tetragonal Ti2NbGa2 (space group P4/mbm) was studied in DFT-r2SCAN, where its titanium electric field gradient (V_zz) equals -1.70 ×10²¹ V/m², its EFG asymmetry parameter η at the Ti site equals 0.30, its magnitude of the Ti quadrupole coupling constant equals 10.1 MHz, its highest ν_NQR(Ti) equals 2.15 MHz, its niobium electric field gradient (V_zz) equals 4.60 ×10²¹ V/m² and its EFG asymmetry parameter η at the Nb site equals 0.00.